{"formula": "amorphous SiO2 with 4.1 OH per nm²", "case": "reaction O-H* + Hf(OiPr)4 → O-Hf(OiPr)3* + iPrOH (Hf(OiPr)4 = tetraisopropoxohafnium) at a full inhibitor layer of acetic acid (bound by AcOH + OH* → C2H3O2* + H2O; 3.4 per nm²), 1.45 nm² cell", "xc": "HSE06-D3(BJ)//r2SCAN+rVV10", "remark": "not checked against measurements; one patch of a glass that a learned potential made; the slab has a lower form", "reaction energy (from the separated reactants to the adsorbed products) [eV]": -0.98}
{"formula": "amorphous In-Ga oxide (In:Ga = 1:2)", "case": "O atom (bonded to 1 In and 2 Ga at 1.81 to 2.13 Å) (the lower in coupling of 2 such), defect-free, quenched sample 1", "xc": "r²SCAN", "remark": "such values missed their lab check; a learned potential made the glass", "quadrupole coupling C_Q of ¹⁷O [MHz]": 4.48, "field-gradient asymmetry η": 0.32}
{"formula": "the reaction Al(CH3)2F* → Al(CH3)2* + F* on Mo(111)", "xc": "harmonic transition-state theory on r2SCAN+rVV10//rev-vdW-DF2", "remark": "the same calculation in rev-vdW-DF2 missed its lab check on barriers", "log10 of the forward rate constant in s⁻¹ (200 °C)": 3.9, "log10 of the forward rate constant in s⁻¹ (300 °C)": 5.5, "log10 of the forward rate constant in s⁻¹ (400 °C)": 6.6, "log10 of the backward rate constant in s⁻¹ (300 °C, per site at unit coverages)": 10.8, "log10 of the reaction probability per collision from the gas (300 °C)": 0.0}
{"formula": "polar Pca2₁ HfO2 containing Ni on 6.25% of cation sites together with compensating O-site vacancies on 3.12% of O sites", "case": "zero pressure, one Hf30Ni2O62 SQS", "xc": "LDA", "remark": "not checked against measurements; the gap is narrow, which makes responses unsure", "mean optical permittivity": 5.26}
{"formula": "alpha-GeSe", "sg": "Pnma", "case": "F on Se's site", "xc": "DD-RSH-CAM", "remark": "this method missed its lab check", "highest stable charge [e]": 1, "lowest stable charge [e]": -1}
{"formula": "a shorted capacitor of tetragonal (P4mm) BaTiO3 (001) between RuO2-ended SrRuO3(001) electrodes", "case": "17 cation planes thick, ending in BaO, cubic perovskite SrRuO3 strained to fit the film, abrupt single-domain model, with Pb in place of all the outermost cations at its top interface, polarized away from the top interface, planes counted from the interface that the polarization points away from", "xc": "r2SCAN+rVV10", "remark": "not checked against measurements", "out-of-plane polar cation-anion offset in cation plane 7 [Å]": 0.08, "out-of-plane polar cation-anion offset in cation plane 8 [Å]": 0.10, "out-of-plane polar cation-anion offset in cation plane 9 [Å]": 0.08, "out-of-plane polar cation-anion offset in cation plane 10 [Å]": 0.10, "out-of-plane polar cation-anion offset in cation plane 11 [Å]": 0.08, "out-of-plane polar cation-anion offset in cation plane 12 [Å]": 0.10}
{"formula": "amorphous In2O3", "case": "O atom (bonded to 4 In; to 3 In without the defect; 3.97 Å from the defect) at interstitial H (charge -1; as a hydroxyl; nearest metals In at 2.6 Å, In at 2.7 Å, In at 2.8 Å, In at 2.8 Å and In at 3.1 Å)", "xc": "r²SCAN", "remark": "not checked against measurements; a learned potential made the glass; it may ionize in a larger cell; metals trap two of the electrons, and in HSE06 such forms are almost never as stable as charge +1; includes a lasting rearrangement of the glass; without the cell's charged background, about 0.2 eV higher per unit of positive charge; with the core hole its sign may differ", "initial-state O 1s binding-energy shift (relative to its element's mean in the defect-free film) [eV]": 0.05, "initial-state O 1s binding-energy shift (relative to the same atom without the defect) [eV]": 0.15}
{"formula": "ZnInGaO4", "sg": "R3m", "case": "Zn-site Bi (Bi_Zn)", "xc": "r²SCAN", "distance from the Bi atom to its nearest neighbour, O (charge +3) [Å]": 2.03, "displacement of the Bi atom from the lattice site (charge +3) [Å]": 0.06, "distance from the Bi atom to its nearest neighbour, O (charge +2) [Å]": 2.12, "displacement of the Bi atom from the lattice site (charge +2) [Å]": 0.01, "distance from the Bi atom to its nearest neighbour, O (charge +1) [Å]": 2.20, "displacement of the Bi atom from the lattice site (charge +1) [Å]": 0.05}
{"formula": "ferroelectric orthorhombic (Pca2_1) Hf0.5Zr0.5O2 with 1.56% uncompensated oxygen vacancies (per O site)", "case": "zero pressure, one Hf16Zr16O63 SQS", "xc": "r2SCAN+rVV10", "mean Bader charge of Hf [e]": 2.73, "mean Bader charge of Zr [e]": 2.62, "mean Bader charge of O [e]": -1.36}
{"formula": "the aqueous equilibrium [Zn(C3H4N2)(H2O)5]²⁺ ⇌ [Zn(C3H4N2)(OH)(H2O)3]⁺ + H2O + H⁺", "case": "ligand, in any protonation state: imidazole", "xc": "ωB97M-V/SMD//B3LYP-D4 with 12 explicit outer waters plus a DLPNO-CCSD(T) correction found without them", "remark": "the same calculation in ωB97M-V/SMD missed its lab check; the method's mean absolute error on like measurements is 1.9 log units", "pKa at 25 °C": 6.8}
{"formula": "superlattice of alternating (110) layers of perovskite SrTiO3 and BaZrO3", "case": "alternating slabs 2 and 2 cation planes thick, cell and ions relaxed without stress, sp. gr. P2, pseudocubic axes ordered a ≤ b", "xc": "PBEsol", "remark": "not checked against measurements", "lattice constant a [Å]": 4.018, "lattice constant b [Å]": 4.030, "lattice constant c [Å]": 4.116, "volume per formula unit [Å³]": 66.65, "mean bond angle at the anions that join octahedra [degrees]": 170.1}
{"formula": "Si2N2O", "sg": "Cmc21", "case": "H interstitial neighboring a N-on-O antisite defect (H_i–N_O), charge +1, spin 1/2, about Cs symmetry, nucleus: Si with 1 O at 1.62 Å and 3 N at 1.71 to 1.74 Å, 3.64 Å from the atom with the most spin, mean of 2 alike", "xc": "HSE06", "net spin on the atom (in its Voronoi cell) [electrons]": -0.001, "net s spin on the atom (in its PAW sphere) [electrons]": -0.001, "net p spin on the atom (in its PAW sphere) [electrons]": -0.001}
{"formula": "gas-phase dissociative ionization e⁻ + SnCl3(NHMe) → SnCl2(NHMe) + Cl⁺ + 2 e⁻", "xc": "r2SCAN-D4//ωB97X-D3(BJ)", "remark": "not checked against measurements", "thermochemical threshold energy at 0 K [eV]": 16.39}
{"formula": "interstitial Mg in amorphous Si3N4", "case": "net charge +2, Fermi energy at midgap, cell average over ground-state sites", "xc": "r²SCAN", "remark": "not checked against measurements; a learned potential made the glass; the guest binds to a flaw of the glass in some cells", "solution energy (against bulk Mg) [eV]": -0.32, "solution energy (against a free Mg atom) [eV]": -2.03}
{"formula": "amorphous In-Ga-Zn-O (In:Ga:Zn = 1:1:2)", "case": "Zn atom (bonded to 4 O at 1.96 to 2.06 Å), defect-free, melt-quenched sample 3", "xc": "LAK on r2SCAN geometries", "remark": "such values missed their lab check; a learned potential made the glass", "quadrupole coupling C_Q of ⁶⁷Zn [MHz]": 12.1}
{"formula": "isolated neutral Se–La atom pair", "case": "lowest electronic state found, classical scattering, repulsive part of the potential, Se projectile on a stationary La target, lab-frame energy", "xc": "scalar-relativistic r2SCAN", "remark": "not checked against measurements", "nuclear stopping cross section (at 157 eV) [eV Å²]": 388, "nuclear stopping cross section (at 471 eV) [eV Å²]": 718, "nuclear stopping cross section (at 1569 eV) [eV Å²]": 1300, "nuclear stopping cross section (at 4706 eV) [eV Å²]": 2050}
{"formula": "bare wurtzite ZnO(10-10)", "case": "ordered monolayer of the phosphonic acid C7H9O3P (R-PO(OH)2 → RPO3H* + H*, R = benzyl, H* on a surface anion), molecular coverage 3.98 nm⁻², 2 per periodic cell", "xc": "rev-vdW-DF2", "remark": "protons moved, so the layer isn't quite the equation's product", "mean number of bonds to the surface [per molecule]": 2, "mean bond length from the molecule's O to the surface's Zn [Å]": 2.03}
{"formula": "Langmuir–Hinshelwood step cyclo[C(C(C)(CH))CHCHC(CH2)CHCH](a) + O(a) → cyclo[C(C(C)2)CHCHC(CH2)CHCH](a) + OH(a) over Ru(0001)", "xc": "harmonic transition-state theory on r2SCAN+rVV10//rev-vdW-DF2", "remark": "the same calculation in rev-vdW-DF2 missed its lab check on barriers", "log10 of the forward rate constant in s⁻¹ (200 °C, per site at unit coverages)": -3.5, "log10 of the forward rate constant in s⁻¹ (300 °C, per site at unit coverages)": -0.5, "log10 of the forward rate constant in s⁻¹ (400 °C, per site at unit coverages)": 1.6, "log10 of the backward rate constant in s⁻¹ (300 °C, per site at unit coverages)": 4.7}
{"formula": "Ir(111) with an adatom", "case": "reaction Ir* + 3 Hhfac(g) → Ir(hfac)3(g) + 1.5 H2(g) at the added Ir atom (originally bonded to 3 Ir), surface area of 1.59 nm² per cell", "xc": "rev-vdW-DF2//r2SCAN+rVV10", "remark": "not checked against measurements; its electronic state is in doubt", "overall reaction energy per atom removed [eV]": -0.98}
{"formula": "SiO2 on Si0.5Ge0.5(001) strained to Si", "case": "O atom (bonded to 2 Si at 1.62 to 1.65 Å with an angle of 134°; 3.0 Å from the defect's centre; 1.4 Å into the amorphous SiO2 from the interface) at a Si dangling bond (backed by two Si and one Ge, a centre of the Pb family) with B in place of the Si (charge 0; 1.2 Å into the Si0.5Ge0.5 from the interface) in a stack", "xc": "r2SCAN ΔSCF on HSE06 geometries", "remark": "atoms' shifts narrowly missed their lab check; one small model of the interface; the alloy is an ordered stand-in", "core-level O 1s binding-energy shift (relative to the same atom without the defect) [eV]": -0.04}
{"formula": "W6 cluster adsorbed on clean MgO(100)", "case": "minimum-energy configuration found, non-reacted with the surface", "xc": "HSE06+D3(BJ)//r2SCAN+rVV10", "remark": "the same calculation in r2SCAN+rVV10 missed its lab check", "binding energy per atom against isolated adatoms (positive if bound) [eV]": 3.12, "binding energy per atom against free atoms (positive if bound) [eV]": 4.82, "energy to split into adsorbed clusters of 4 and 2 atoms [eV]": 5.20}
{"formula": "O-site vacancy in 1:1 In:Ga amorphous oxide (cation atomic ratio)", "case": "sample #7, 180 atoms", "xc": "r2SCAN + transition-state theory", "remark": "a learned potential made the glass; not checked against measurements; corrected for the glass's own relaxation", "log10 of the defect's diffusivity in cm²/s (at 100 °C, Fermi level at the conduction band minimum, with trapping at charge 0)": -19.6, "log10 of the defect's diffusivity in cm²/s (at 200 °C, Fermi level at the conduction band minimum, with trapping at charge 0)": -16.0, "log10 of the defect's diffusivity in cm²/s (at 300 °C, Fermi level at the conduction band minimum, with trapping at charge 0)": -13.8, "log10 of the defect's diffusivity in cm²/s (at 400 °C, Fermi level at the conduction band minimum, with trapping at charge 0)": -12.2}
{"formula": "β-phase Ga2O3 (C2/m) at a doping level of 1.6×10²¹ cm⁻³ (Sb substituting for 4.17% of the Ga atoms)", "case": "periodic supercell, dopant charge state q = 0, site next to 6 O, undoped r2SCAN cell parameters, site point group m, SOC not included", "xc": "HSE06 on r2SCAN geometries", "remark": "not checked against measurements; another form is close in energy, and other methods may prefer it; one dopant per cell can't show mixed charge states", "number of free carriers per dopant in the host's bands": 0.00}
{"formula": "reaction CF2BrCF2Br(g) + e⁻ → CF2BrCFBr⁺(g) + F⁻(g) + e⁻", "case": "parent molecule: 1,2-dibromotetrafluoroethane", "xc": "CCSD(T)//ωB97X-D3(BJ)", "remark": "not checked against measurements", "thermochemical threshold energy at 0 K [eV]": 10.04}
{"formula": "amorphous In-Ga-Zn-O (In:Ga:Zn = 1:3:2)", "case": "Zn atom (bonded to 5 O at 1.94 to 2.41 Å), defect-free, melt-quenched sample 2", "xc": "r2SCAN with semicore states", "remark": "such values missed their lab check; a learned potential made the glass", "quadrupole coupling C_Q of ⁶⁷Zn [MHz]": 26.9}
{"formula": "CH4 adsorbed on bare anatase TiO2(101)", "case": "coverage 0.86 per nm², intact", "xc": "rev-vdW-DF2//r2SCAN+rVV10", "adsorption energy (negative if bound) [eV]": -0.19}
{"formula": "Si(100)-(2×1) with one OH and one H on each dimer, all OH on the same side of the dimer row", "case": "etch step (*Si)2(*SiH)Si(OH) + HBr(g) → (*Si)2SiBr(OH) + *SiH2 (HBr breaking the Si-Si dimer bond), surface area of 1.18 nm² per cell", "xc": "r2SCAN+rVV10", "Si-Br distance at the transition state (a bond that the reaction forms) [Å]": 3.33, "Si-H distance at the transition state (a bond that the reaction forms) [Å]": 1.75, "Br-H distance at the transition state (a bond that the reaction breaks) [Å]": 1.96, "Si-Si distance at the transition state (a bond that the reaction breaks) [Å]": 2.84, "lower bound on the transition state's imaginary frequency [cm-1]": 528}
{"formula": "reaction of adsorbed SiI with adsorbed H to form adsorbed HI and adsorbed Si on Ni-terminated δ-Ni2Si(100) (unit cell with b < a < c)", "xc": "harmonic transition-state theory on optB88-vdW//rev-vdW-DF2", "remark": "the same calculation in rev-vdW-DF2 missed its lab check on barriers; the surface itself rearranges; a lower path, on which other bonds change too, may exist", "log10 of the backward rate constant in s⁻¹ (300 °C, per site at unit coverages)": 9.8}
{"formula": "clean W(110)", "case": "reaction [C4H10O3P]H* + Hf(NMe2)4 → [C4H10O3P]Hf(NMe2)3* + HNMe2 (Hf(NMe2)4 = tetrakis(dimethylamido)hafnium) at a full inhibitor layer of butylphosphonic acid (bound by BuPO3H2 → PC4H10O3* + ½ H2; 5.4 per nm²), less one molecule per cell,, 1.48 nm² surface unit cell, gas-phase pressure of 10 Pa", "xc": "transition-state theory on optB88-vdW//r2SCAN+rVV10", "remark": "not checked against measurements; the reference layer relaxed to a lower form; with estimated vibrations", "Arrhenius activation energy of the reaction from the adsorbed state (250 °C) [eV]": 1.25, "log10 of the rate constant of the reaction from the adsorbed state in s⁻¹ (250 °C)": -3.6, "log10 of the reaction probability per collision (250 °C)": -15.1}
{"formula": "the gas-phase dissociative ionization e⁻ + RuO2F2 → RuO2F + F⁺ + 2 e⁻", "xc": "CCSD(T)//ωB97X-D3(BJ)", "remark": "not checked against measurements; some of this molecule's thresholds have a large triples correction", "thermochemical threshold energy at 0 K [eV]": 20.39}
{"formula": "bare Cu(111)", "case": "tris(dimethylamino)(methyl)silane adsorbed, 0.88 nm² cell", "xc": "r2SCAN+rVV10", "change in the cell's dipole moment on adsorption (positive if its positive end points outward) [e Å]": 0.99, "change in work function on adsorption [eV]": -2.03, "zero-point correction to the adsorption energy [eV]": 0.06, "harmonic entropy of adsorption (250 °C, 1 bar) [J/(mol K)]": -235}
{"formula": "decomposition SiF4* → SiF3* + F* over Si-terminated PtSi(011), indexed with b < a < c", "xc": "r2SCAN+rVV10//rev-vdW-DF2", "remark": "the same calculation in rev-vdW-DF2 missed its lab check", "activation barrier from the adsorbed reactant [eV]": 0.85, "energy of the transition state relative to the gas-phase reactant [eV]": 0.57}